| formula | space group | case | functional | remark | result | observed |
|---|---|---|---|---|---|---|
| YGa2N3 | #164 | - | LDA (VWN)+SOC | - | mean electron mass 0.27 m_e | - |
| NiCuAl | #156 | - | PBEsol | - | energy of formation -0.14 eV/atom | - |
| ordered Sn0.2Ge0.4Si0.4 | #160 | - | r²SCAN | - | energy of formation 0.10 eV/atom | - |
| HfZrSiGeTe8 | - | sheet, +2% uniaxial strain along a shortest lattice vector | PBE | - | computed band gap 0.85 eV | - |
| Ti3AlB2 | #194 | - | r²SCAN | - | density of states within about 0.4 eV of the Fermi level 0.594 states/eV per atom | - |
| Cd2SnO4 | Fd-3m | - | PBE0@PBE | - | computed band gap 2.19 eV | - |
| ordered Sr0.5Ca0.5S0.5Te0.5 | #160 | - | revTPSS | - | volume 29.8 Å³/atom | - |
| NbCoSn | #216 | -0.75% (001) biaxial strain | PBE | - | energy relative to the unstrained cell 2.099 meV/atom; mean in-plane stress, positive in tension -2.442 GPa | - |
| SnGeO4 | Cmmm | -1.2% uniaxial strain along [010] | GW (G0W0 from PBE) | - | computed band gap 2.78 eV | - |
| FeNiB | #69 | -1% (010) biaxial strain | PBE | - | volume 8.8 Å³/atom | - |
| ZrAsBr | - | two-dimensional structure, +1.2% in-plane uniaxial strain perpendicular to the shortest lattice vector | PW91 | doubtful | ionization energy 5.26 eV | - |
| RbLuAg8Sb4 | #12 | - | r²SCAN | - | volume 23.0 Å³/atom | - |
| ordered Hf0.5Zr0.25Ti0.25O2 | #111 | -1.2% (001) biaxial strain | PW91 | - | computed smallest direct gap 3.344 eV | - |
| SnO2 | P6222 | - | HSE06@PBE | - | computed band gap 3.67 eV | SnO2 (rutile, P42/mnm): band gap 3.7 eV |
| Ga4AlBP6 | #8 | - | MACE-MPA-0 (machine-learned potential) | - | volume 19.3 Å³/atom | - |
| VS2 | #205 | - | revPBE | - | net moment 0.51 μB/atom | - |